At the r2SCAN level, W on the Al sublattice at the Σ3 (112)[1-10] symmetric tilt GB of Cu3Au-structured Al3Sc (most stable solute configuration, Γ = 1/1.64 atoms/nm²) shows a distance from the W solute to the nearest Al atom of 2.62 Å, a distance from the W solute to the nearest Sc atom of 3.03 Å, a net Bader charge of the W solute of -2.64 e and a W solute Voronoi volume of 18.3 Å3.